DFT results

Ba2InGaO5 in Imma was studied in derived from r2SCAN and from the RPA on formation and cohesion (on r2SCAN's orbitals), where its RPA correction to the DFT formation energy equals -0.047 eV atom⁻¹.